Computed values

Task: estimate the r²SCAN+rVV10 with dielectric-dependent hybrid r²SCAN band edges result for InGaAs$_{2}$(100) (P$\bar{4}$m2) [zincblende (110)]/InGaP$_{2}$(112) (P$\bar{4}$m2) [zincblende (110)], coincidence cell 4 (remark: not checked against measurements).
Answer: valence band step from InGaP$_{2}$ to InGaAs$_{2}$ 0.55 eV and conduction band step from InGaP$_{2}$ to InGaAs$_{2}$ -0.76 eV